crystal & symmetry & theory & remark & ΔE$_{mix}$ vs. Cmmm KAg$_3$Cl$_6$ and Cmmm KAg$_3$F$_6$ [meV/atom] \\
\hline
KAg3Cl2F4 & Cmmm & PBEsol & doubtful: the cell and its end members may not have kept one structure & 70.25 \\